Simulation summary

## Y13HfGe7Se7 (space group C2, no. 5)
DFT-HSE06 results
net magnetization: 0.00 μB/atom

## La2CuAlO6 (space group P21/c)
DFT-r2SCAN results
net magnetization: 0.00 μB/atom

## MgMoN2 (space group R-3m, no. 166)
DFT-r2SCAN results
net magnetization: 0.00 μB/atom

## disodium peroxide (space group Cmce, no. 64)
DFT-r2SCAN results
net magnetization: 0.00 μB/atom

## ordered CdTe0.5S0.5 (space group P-4m2, no. 115)
r2SCAN+rVV10 results
net magnetization: 0.00 μB/atom

## ScZr3C4 (space group Pm-3m)
DFT-r2SCAN results
net magnetization: 0.00 μB/atom

## AlB2P3 (space group Cc, no. 9)
DFT-r2SCAN results
net magnetization: 0.00 μB/atom

## Ca2MgB12O21 (space group Pm, no. 6)
DFT-r2SCAN results
net magnetization: 0.00 μB/atom

## Ho2ScHfB8 (space group P6/mmm)
DFT-PBEsol results
remark: 4f moments left out
net magnetization: 0.00 μB/atom

## ZnAu2O4 (space group Fddd, no. 70)
DFT-r2SCAN results
net magnetization: 0.00 μB/atom

## Ti9N10 (space group R-3m)
DFT-r2SCAN results
net magnetization: 0.00 μB/atom

## MgTaIrZn (space group F-43m, no. 216)
DFT-r2SCAN results
net magnetization: 0.00 μB/atom

## Er6MnAl5O18 (space group P-1, no. 2)
r2SCAN0 results
remark: 4f moments left out; the magnetic order is undecided
net magnetization: 0.13 μB/atom

## Mn5Si (space group C2/m, no. 12)
DFT-r2SCAN results
net magnetization: 0.09 μB/atom

## Sr2CaSc2O6 (space group I4/mmm)
DFT-r2SCAN results
net magnetization: 0.00 μB/atom

## RhAu2Hg2Cd3 (space group C2/m, no. 12)
DFT-PBEsol results
net magnetization: 0.00 μB/atom

## InHf2N3 (space group P-3m1)
DFT-r2SCAN results
net magnetization: 0.00 μB/atom

## Ta3Co2Hg2 (space group I4/mmm)
DFT-r2SCAN results
net magnetization: 0.00 μB/atom

## MnTa3Se6 (space group P6_322, no. 182)
r2SCAN+rVV10 results
net magnetization: 0.44 μB/atom

## BiInTe (space group Pnma)
r2SCAN+rVV10 results
net magnetization: 0.00 μB/atom

## Zr3TeSe (space group I4mm, no. 107)
r2SCAN+rVV10 results
net magnetization: 0.00 μB/atom

## Pt2GaO6 (space group P42/mnm)
DFT-r2SCAN results
net magnetization: 0.09 μB/atom

## La2GaAlO6 (space group C2/m, no. 12)
DFT-r2SCAN results
net magnetization: 0.00 μB/atom

## burnt lime (space group P6_3/mmc, no. 194)
DFT-HSE06 results
net magnetization: 0.00 μB/atom

## barium divanadate (space group C2/m, no. 12)
r2SCANh results
net magnetization: 0.00 μB/atom

## SrBiO2Cl (space group I4mm, no. 107)
r2SCAN+rVV10 results
net magnetization: 0.00 μB/atom

## Ba2Y3Te6 (space group C2/m, no. 12)
r2SCAN+rVV10 results
net magnetization: 0.00 μB/atom

## GeNb3S6 (space group P6_3/mcm, no. 193)
r2SCAN+rVV10 results
net magnetization: 0.00 μB/atom

## CsLaMgTe2S (space group Cmc2_1, no. 36)
DFT-HSE06 results
net magnetization: 0.00 μB/atom

## P20S3 (space group Pc)
r2SCAN+rVV10 results
net magnetization: 0.00 μB/atom

## NdTmO2Te (space group I4mm, no. 107)
DFT-r2SCAN results
remark: 4f moments left out
net magnetization: 0.00 μB/atom

## Sc3HfB6 (space group Amm2, no. 38)
DFT-r2SCAN results
net magnetization: 0.00 μB/atom